1. gaseous ZrBr2: ωB97M(2)//PBE0-D3(BJ) (remark: a ground state's spin is unsure) E_BS − E_T (broken-symmetry singlet vs triplet) 14.7 kJ mol⁻¹
2. gaseous PtO: ωB97M(2)//PBE0-D3(BJ) energy of the broken-symmetry singlet relative to the triplet 30.5 kJ/mol